Computed values

* Br2 Ce1 P1 Pu1 (P3m1, No. 156): r²SCAN+rVV10 mean atomic volume 29.2 Å³/atom